Calculated properties

At the r²SCAN+rVV10 level, monoclinic Na3InPa2Te6 (space group C2/m, monoclinic) shows a density of states effective mass for electrons of 5.8 mₑ, a conduction band effective density of states N_c at 300 K of 3.5e+20 per cm³, an energy offset of the next same-spin conduction band of 0.01 eV, a m_h of 1.0 mₑ, a m*_DOS,h of 2.6 mₑ and a N_v at 300 K of 1e+20 per cm³.
According to HSE06 hybrid DFT, Sc5SbS4 (space group Immm) has a computed band-gap energy of 0.00 eV.
At the r2SCAN meta-GGA level, cubic LaYPtAg (space group F-43m, cubic) shows a CIE L* of 67, an a* coordinate in CIELAB color space of 4, a colour coordinate b* of -9 and a C*_ab of 10.
At the r2SCAN meta-GGA level, tetragonal Cu4AgZn5 (space group P4/mmm, tetragonal) (remark: metallic, and in good metals electrons carry most of the heat) shows a B/G ratio of 3.42, a longitudinal sound velocity v_L of 4.50 km/s, a transverse sound velocity of 2.06 km/s, an average speed of sound of 2.33 km/s, a Debye temperature θ_D of 294 K and a κ_min of 0.87 W/m-K.
According to r²SCAN+U, christelite (Cu2Zn3(SO4)2(OH)6·4H2O) has a sulfur electric field gradient (V_zz) of 0.70 ×10²¹ V/m², an asymmetry parameter η of the S EFG tensor of 0.84, a magnitude of e²qQ/h at the S site of 1.17 MHz and a highest S NQR frequency of 0.648 MHz.
At the r2SCAN meta-GGA level, tetragonal Ce2Ni3BeSi4 (space group P-4m2, tetragonal) shows an electronic density of states at the Fermi level N(E_F) of 0.51 per eV per atom.
According to r2SCAN meta-GGA, monoclinic Nb6C5O (space group C2/m, monoclinic) has a CIE L* of 81, an a* coordinate in CIELAB color space of -1, a colour coordinate b* of 14 and a C*_ab of 14.
At the r2SCAN meta-GGA level, monoclinic Sr3W2O9 (space group C2/c, monoclinic) shows a bulk modulus under hydrostatic loading of 106 GPa.
According to r2SCAN meta-GGA, orthorhombic HfV5Mo6 (space group Immm, orthorhombic) has an interband ε_2 at 3 eV of 24 and an interband ε_2 at 5 eV of 14.
According to r2SCAN meta-GGA, Y3Ir2 (space group R-3) has an electronic density of states at the Fermi level N(E_F) of 0.54 per eV per atom.
According to r2SCAN meta-GGA, Zr2Bi (space group Cmcm) has a bismuth electric field gradient (V_zz) of 14.7 ×10²¹ V/m², an asymmetry parameter η of the Bi EFG tensor of 0.55, a magnitude of e²qQ/h at the Bi site of 150 MHz and a highest Bi NQR frequency of 24.4 MHz.
At the r2SCAN meta-GGA level, tetragonal Ca2Rh3PtGe4 (space group P-4m2, tetragonal) shows an electronic density of states at the Fermi level N(E_F) of 0.57 per eV per atom.